{"compound": "gas-phase dissociation n-C6H14 → nPr + nPr", "system": "parent molecule: hexane", "method": "r2SCAN-D4//ωB97X-D3(BJ)", "remark": "not checked against measurements", "bond dissociation energy at 0 K [eV]": 3.32}
{"compound": "Mo(CO)2(NO) → Mo(CO)(NO) + CO (gas phase)", "method": "r2SCAN-D4//ωB97X-D3(BJ)", "remark": "not checked against measurements; a ground state's spin is unsure", "bond dissociation energy at 0 K [eV]": 1.93}
{"compound": "reaction CrOF4(g) → CrOF3(g) + F(g)", "method": "ωB97M-V//ωB97X-D3(BJ)", "remark": "not checked against measurements; the double hybrid and the other functionals disagree", "bond dissociation energy at 0 K [eV]": 1.36}
{"compound": "Mo(CO)4(OH2) → Mo(CO)3(OH2) + CO (gas phase)", "method": "ωB97M-V//ωB97X-D3(BJ)", "remark": "not checked against measurements", "bond dissociation energy at 0 K [eV]": 1.43}
{"compound": "reaction WI6(g) → WI5(g) + I(g)", "method": "PBE0-D3(BJ)//ωB97X-D3(BJ)", "remark": "not checked against measurements; the neutral has a lower form", "bond dissociation energy at 0 K [eV]": 0.82}
{"compound": "gas-phase dissociation Rh(MeCp)(CO)2 → Rh(MeCp)(CO) + CO", "method": "B2GP-PLYP-D3(BJ)//ωB97X-D3(BJ)", "remark": "not checked against measurements; a ground state's spin is unsure", "bond dissociation energy at 0 K [eV]": 2.47}
{"compound": "SiH(OH)2 → SiH(OH) + OH (gas phase)", "method": "r2SCAN-D4//ωB97X-D3(BJ)", "remark": "not checked against measurements", "bond dissociation energy at 0 K [eV]": 4.15}
{"compound": "reaction MnI(CO)2(g) → Mn(CO)2(g) + I(g)", "method": "ωB97M-V//ωB97X-D3(BJ)", "remark": "not checked against measurements", "bond dissociation energy at 0 K [eV]": 3.24}
{"compound": "reaction CF2BrI(g) → CF2I(g) + Br(g)", "method": "ωB97M-V//ωB97X-D3(BJ)", "remark": "not checked against measurements", "bond dissociation energy at 0 K [eV]": 2.66}
{"compound": "reaction SiHF2Br(g) → SiF2Br(g) + H(g)", "method": "CCSD(T)//ωB97X-D3(BJ)", "remark": "not checked against measurements", "bond dissociation energy at 0 K [eV]": 4.10}
{"compound": "gas-phase dissociation AlH2Et → AlH2 + C2H5", "method": "CCSD(T)//ωB97X-D3(BJ)", "remark": "not checked against measurements", "bond dissociation energy at 0 K [eV]": 3.26}
{"compound": "gas-phase dissociation BCl(OiPr) → B(OiPr) + Cl", "method": "PBE0-D3(BJ)//ωB97X-D3(BJ)", "remark": "not checked against measurements", "bond dissociation energy at 0 K [eV]": 3.42}
{"compound": "HNO3 → NO2 + OH (gas phase)", "system": "parent molecule: nitric acid", "method": "CCSD(T)//ωB97X-D3(BJ)", "remark": "not checked against measurements", "bond dissociation energy at 0 K [eV]": 2.03}
{"compound": "reaction PHBr2(g) → PHBr(g) + Br(g)", "method": "r2SCAN-D4//ωB97X-D3(BJ)", "remark": "not checked against measurements", "bond dissociation energy at 0 K [eV]": 2.66}
{"compound": "Hf(SH)4 → Hf(SH)3 + SH (gas phase)", "method": "PBE0-D3(BJ)//ωB97X-D3(BJ)", "remark": "not checked against measurements", "bond dissociation energy at 0 K [eV]": 4.11}
{"compound": "the gas-phase dissociation IrCp(CO)(py) → Ir(CO)(py) + Cp", "system": "py: pyridine", "method": "B2GP-PLYP-D3(BJ)//ωB97X-D3(BJ)", "remark": "not checked against measurements", "bond dissociation energy at 0 K [eV]": 3.30}